Computed values

With vdW-DF, we obtain for FeIr3Rh12 in P4/mmm (remark: doubtful: it includes the strain energy of another functional's geometry) an enthalpy of formation of 0.03 eV per atom.

With PBEsol, we obtain for SrCaMg4Ag2 in Pmm2 an enthalpy of formation of -0.16 eV per atom.